Computed values

| crystal | space group | system | functional | net magnetic moment [μB/atom] |
|---|---|---|---|---|
| Ag1 Gd2 Zn1 (110) surface | #123 | 5.1 Å thick film | BEEF-vdW | 3.69 |